At the r2SCAN+D3(BJ) level, orthorhombic In<sub>2</sub>SeS (space group Imm2) shows an average volume per atom of 28.1 Å3/atom.
According to HSE06, a tetragonal MgScZr(0 0 1) slab (space group P4/nmm) (13.4-Å-thick slab) has an electron work function of 3.08 eV.
At the r2SCAN+rVV10 level, monoclinic HfSbTe<sub>4</sub> (space group C2/m) shows a N(E) within ~0.2 eV of E<sub>F</sub> of 0.420 states/eV per atom.
According to PBEsol, a neutral vacant tin site (VSn) in hexagonal Ca<sub>3</sub>Sn (space group P6<sub>3</sub>/mmc) (24-atom host supercell) has a N(E) within ~0.4 eV of E<sub>F</sub> of 0.664 states/eV per atom.
At the LDA level, orthorhombic CdZnSn<sub>2</sub>Sb<sub>4</sub> (space group Ama2) shows a N(E) within ~0.4 eV of E<sub>F</sub> of 0.188 states/eV per atom.
At the PBEsol level, tetragonal BSiGeAs (space group P-4) shows an E<sub>form</sub> of 0.01 eV per atom.
At the r2SCAN+rVV10 level, a nickel dopant on a copper site (NiCu) in orthorhombic Ti<sub>5</sub>Cu (space group Cmmm) (1 of 6 replaced) shows a N(E) within ~0.4 eV of E<sub>F</sub> of 1.346 states/eV per atom.
At the r2SCAN+D4 level, monoclinic NaSr<sub>2</sub>LaS<sub>4</sub> (space group P2/m) shows a calculated widest band gap in the vicinity of the Fermi level of 2.122 eV and a calculated gap between the highest occupied and lowest unoccupied levels of 2.122 eV.
At the r2SCAN level, Sn substituting for Si in SrRhCoSi2 (space group I-4m2) (1 in 10) shows a substitution energy E<sub>sub</sub> of 0.99 eV.
At the HSE12s level, a monoclinic Ba<sub>4</sub>PtAg<sub>2</sub>(1 1 0) slab (space group C2/m) (13.5-Å-thick slab) shows an electron work function of 2.41 eV.
At the r2SCAN+SOC level, AlB2-type VB<sub>2</sub> shows a N(E) within ~0.4 eV of E<sub>F</sub> of 0.372 states/eV per atom.
At the PET-OMat-S (machine-learned potential) level, a silicon dopant on an antimony site (SiSb) (site 2 of 3) in trigonal Ga<sub>6</sub>P<sub>2</sub>AsSb<sub>3</sub> (space group P3m1) (1 of 9 replaced) shows a substitution energy E<sub>sub</sub> of 0.34 eV.
At the MACE-MPA-0 (machine-learned potential) level, triclinic Ag<sub>4</sub>In<sub>4</sub>Te<sub>7</sub>Se (space group P1) shows an E<sub>form</sub> of -0.30 eV per atom.
At the r2SCAN level, tetragonal Zr<sub>4</sub>NS (space group I4<sub>1</sub>md) shows a N(E) within ~0.4 eV of E<sub>F</sub> of 0.491 states/eV per atom.
According to HSE06, trigonal ZnGa<sub>2</sub>GeO<sub>6</sub> (space group P-3m1) has a calculated widest band gap in the vicinity of the Fermi level of 1.211 eV and a calculated gap between the highest occupied and lowest unoccupied levels of 1.211 eV.
According to r2SCAN, a (100) film of SrInN (about 10 Å thick (on the ordered crystal's own axes), with Li for the outermost In) has a N(E) within ~0.2 eV of E<sub>F</sub> of 0.621 states/eV per atom.
At the MACE-MPA-0 (machine-learned potential) level, a boron dopant on an oxygen site (BO) in hexagonal ZrO (1 of 18 replaced) shows a substitution energy E<sub>sub</sub> of 3.36 eV.
At the r2SCAN+D3(BJ) level, a monoclinic Zr<sub>3</sub>TiMo<sub>2</sub>N<sub>6</sub>(1 1 0) slab (space group C2/m) (8.9-Å-thick slab) shows an electron work function of 2.48 eV.
According to r2SCAN, Sb substituting for Mg in MgLaCuP2 (space group P3m1) (1 in 6) has a substitution energy E<sub>sub</sub> of 3.45 eV.
At the MACE-MPA-0 (machine-learned potential) level, monoclinic MnAg<sub>2</sub>Au<sub>6</sub>Cu<sub>2</sub> (space group C2/m) shows an E<sub>form</sub> of -0.03 eV per atom.
At the r2SCAN level, a neutral magnesium antisite on the lanthanum site (MgLa) in tetragonal MgLa<sub>2</sub>YO (space group P4/mmm) (30-atom host supercell) shows a mean radial displacement of the defect's first coordination shell (positive outward) of -0.070 Å and a maximum displacement of a host atom from its unrelaxed position of 0.099 Å.
Experiment gives Ti2Ni (Fd-3m) a formation enthalpy of -20 kcal/mol (298 K). At the rev-vdW-DF2 level, cubic Ti<sub>2</sub>Ni (space group Fd-3m) (remark: doubtful: it includes the strain energy of another functional's geometry) shows an E<sub>form</sub> of -0.28 eV per atom.
At the r2SCAN level, a neutral Al-on-As antisite (next to 1 Al, 1 Ga and 2 In) in In2GaAl3As6 (space group P31m) (36-atom cell) shows a mean radial displacement of the defect's first coordination shell (positive outward) of 0.034 Å and a maximum displacement of a host atom from its unrelaxed position of 0.173 Å.
According to LDA, a neutral Te-on-In antisite (6-fold site) in In2Sb2SeTe5 (space group Cm) (30-atom cell, from the pure elements) (remark: doubtful: it includes the strain energy of another functional's geometry) has an E<sub>form</sub> of 0.99 eV.
At the HSE12s level, an orthorhombic In<sub>3</sub>Al<sub>2</sub>N<sub>2</sub>P<sub>3</sub>(1 0 0) slab (space group Imm2) (7.5-Å-thick slab) shows a calculated E<sub>gap</sub> of 1.32 eV.
At the r2SCAN level, a lutetium dopant on an yttrium site (LuY) in tetragonal Y<sub>2</sub>RuNi (space group P4/mmm) (1 of 16 replaced) shows an a-axis lattice constant of 3.395 Å, a c-axis length of 6.682 Å, an average distance from the dopant site to its 8 nearest neighbors of 2.895 Å and an atomic volume change ΔΩ/Ω<sub>0</sub> of -0.495 %.
At the r2SCAN+rVV10 level, an iron dopant on an indium site (FeIn) in cubic In<sub>2</sub>Si<sub>2</sub>O<sub>7</sub> (space group Fd-3m) (1 of 8 replaced) shows a substitution energy E<sub>sub</sub> of 0.88 eV.
At the MS-B86bl level, orthorhombic CsRbC<sub>2</sub>O<sub>2</sub> (space group Cmcm) shows an E<sub>form</sub> of -0.76 eV per atom.
At the TASK level, the (010) surface of Sr2HfTe4 (space group Pbam) (6.6 Å film) shows an electron affinity (EA) of 2.96 eV.
At the r2SCAN+D3(BJ)-ATM level, a neutral vacant copper site (VCu) in Nb<sub>2</sub>CuC MAX phase (32-atom host supercell) shows a N(E) within ~0.4 eV of E<sub>F</sub> of 0.611 states/eV per atom.
According to PBEsol, an iron dopant on a germanium site (FeGe) in monoclinic Ti<sub>2</sub>GeO<sub>6</sub> (space group C2/c) (1 of 4 replaced) has an a-axis lattice constant of 11.63 Å, a unit-cell parameter b of 12.39 Å, a c-axis length of 5.892 Å, an average distance from the dopant site to its 4 nearest neighbors of 1.747 Å and an atomic volume change ΔΩ/Ω<sub>0</sub> of 1.738 %.
According to HSE06, a monoclinic Ge<sub>6</sub>SiC(0 1 0) slab (space group Cm) (9.4-Å-thick slab) has an electron affinity (EA) of 4.43 eV.